{"formula": "zinc-blende ZnS", "case": "molybdenum hopping between interstitial positions, neutral", "xc": "RPA+ on HSE06's orbitals", "remark": "At the highest saddle the closed shell isn't the lowest electronic state; If the spin changes on the way, to 4 unpaired electrons, the barrier in r2SCAN could be as low as 0.73 eV; If the spin changes on the way, to 4 unpaired electrons, the barrier in HSE06 could be as low as 0.77 eV; If the spin changes on the way, to 2 unpaired electrons, the barrier in r2SCAN in the smaller cell could be as low as 1.20 eV; this method missed its lab check", "3D migration barrier [eV]": 1.99}
{"formula": "CaV2O6", "sg": "C2/m", "case": "interstitial H", "xc": "DD-RSH-CAM", "charge-state transition level (+1/0) referenced to the VBM [eV]": 2.76, "charge-state transition level (+1/0) under the CBM [eV]": 3.65}
{"formula": "CdS2O6F2", "sg": "P-3", "xc": "r²SCAN+rVV10", "area-normalized exfoliation energy [meV Å⁻²]": 11.3, "E_exfoliation [meV atom⁻¹]": 23, "ionization potential (IP) of the isolated layer [eV]": 8.33, "E_vac − E_CBM (monolayer) [eV]": 2.87}
{"formula": "beta-Ge3N4", "case": "hydrogen in an interstitial position (H_i)", "xc": "r²SCAN with HSE06 band edges", "charge-state transition level (+1/-1) referenced to the VBM [eV]": 3.17, "charge-state transition level (+1/-1) under the CBM [eV]": 0.53}
{"formula": "Cs3CoCl5", "sg": "I4/mcm", "case": "(110) surface, ending in half a plane of Cs2Cl2 over Cs, from the bulk band edges", "xc": "r²SCAN+U+rVV10", "VBM depth below vacuum [eV]": 6.27}
{"formula": "NbS3", "sg": "P21/c", "case": "P on S's site, site 4e at 0.13 0.07 0.92", "xc": "HSE06", "charge-state transition level (+1/0) referenced to the VBM [eV]": 0.37, "charge-state transition level (+1/0) under the CBM [eV]": 0.73, "charge-state transition level (0/-1) referenced to the VBM [eV]": 0.88, "charge-state transition level (0/-1) under the CBM [eV]": 0.21}
{"formula": "Sr(NO2)2·H2O (100) surface", "sg": "P21", "case": "terminated by 2 O (out of O2H), with 2 N (out of N2O), O (out of N2O), N, H (out of O2H) and 2 O beneath, from the bulk band edges", "xc": "r²SCAN", "VBM depth below vacuum [eV]": 7.38}
{"formula": "Cu2MnIn (110) surface", "sg": "Fm-3m", "case": "Cu2MnIn-terminated, with Cu2MnIn beneath", "xc": "r²SCAN", "surface energy [J/m²]": 1.22}
{"formula": "hexagonal La2O3", "sg": "P-3m1", "case": "La vacancy", "xc": "PBE0", "remark": "the host may rearrange around v_La(-1)", "charge-state transition level (-1/-3) referenced to the VBM [eV]": 1.91}
{"formula": "h-BN", "sg": "P63/mmc", "case": "cadmium substituting for boron (Cd_B)", "xc": "DD-RSH-CAM", "zero-phonon line energy E_ZPL for capture of an electron by the defect with charge 0 [eV]": 3.59, "structural relaxation energy after a defect of charge 0 captures an electron [eV]": 0.65, "avg. phonon energy (e⁻ capture at q = 0) [meV]": 135, "classical barrier for nonradiative electron capture in the 0 charge state [eV]": 3.32, "free-to-bound emission peak (radiative electron capture, initial q = 0) [eV]": 2.94, "PL FWHM (300 K, electron capture, initial charge 0) [eV]": 0.70}
{"formula": "rutile TiO2", "case": "aluminum–vacancy pair moving on the titanium sublattice, -5 charge state", "xc": "r²SCAN", "remark": "The guest and the vacancy have formal charges of one sign, so they may repel, and be kept together only by the definition; this method missed its lab check", "3D migration barrier [eV]": 1.70}
{"formula": "HgCd2Te3", "sg": "Cmc21", "case": "tellurium-on-cadmium antisite defect (Te_Cd)", "xc": "HSE06", "charge-state transition level (+2/+1) referenced to the VBM [eV]": 0.15, "charge-state transition level (+2/+1) under the CBM [eV]": 0.91, "charge-state transition level (+1/0) referenced to the VBM [eV]": 0.27, "charge-state transition level (+1/0) under the CBM [eV]": 0.79}